Computed values

crystal  space group  case  theory  remark  result  experiment
Ir3Co2Al5  C2/m, No. 12  -  PBE  -  magnetization M 0.0 μB/atom  -
NaAuH2O2  Pm, No. 6  -  SCAN  -  computed band gap 0.0 eV  -
TiVO4  Pmn2_1, No. 31  -  PBEsol  -  largest on-site spin moment 0.625 μB  -
awaruite (Ni3Fe)  -  -  AM05  -  bulk modulus 222 GPa  -
Ag  Fm-3m  -  PBEsol  doubtful  nearest-neighbor distance averaged over all atoms 2.865 Å; mean Ag-site bond distance (CN = 12) 2.865 Å  -
InB3N4  P-43m, No. 215  -  LDA  without LO-TO splitting  maximum zone-center phonon frequency (no LO-TO splitting) 1013 1/cm  -
gold monoselenide  P6_3mc, No. 186  -  PBE+D4  -  computed band gap 0.0 eV  AuSe (β, C2/m): band gap 0.7 eV (bulk)
TiPt2NiSi4  Pm, No. 6  +2.4% biaxial strain in the (010) plane  r2SCAN  -  near-Fermi-level density of states (DOS, window half-width ≈ 0.2 eV) 0.567 states/eV per atom  -
ZrGe2Si3N8  C2, No. 5  -  PBEsol  -  volume per atom 11 Å³/atom  -
ordered Hf0.2Ti0.8N  I4/m, No. 87  -1.6% uniaxial strain along [100]  GFN1-xTB (tight binding)  -  volume per atom 9 Å³/atom  -
Ba2TaOsO6  P4/mmm, No. 123  -  optB88-vdW  -  volume per atom 14 Å³/atom  -
Ba2ZrSnO6  P4/mmm  -1% uniaxial strain along [001]  PBEsol  doubtful  mh* (harmonic average over directions) 1.125 m_0  -
ordered Ga0.5Al0.5N  P-6m2, No. 187  -  PBEsol  -  mh* (harmonic average over directions) 0.446 m_0  -
ScZnInO4  R3m, No. 160  -0.8% uniaxial strain along [11-20]  r2SCAN+rVV10  -  strain-induced change in total energy 0.374 meV per atom; σ_uniaxial (tensile > 0) -1.200 GPa  -
Hf5Zr2N7  C2/m, No. 12  -1% biaxial strain in the (010) plane  PBE  -  largest Hf–ligand distance in the first coordination shell 2.281 Å; out-of-plane strain normal to (010) 0.690 %  -
ordered W0.5Mo0.5  Cmmm, No. 65  -3.6% biaxial strain in the (001) plane, other dimensions held  MACE-MPA-0 (machine-learned potential)  -  strain-induced change in total energy 116.0 meV per atom; mean biaxial stress (tension positive) -36.49 GPa  -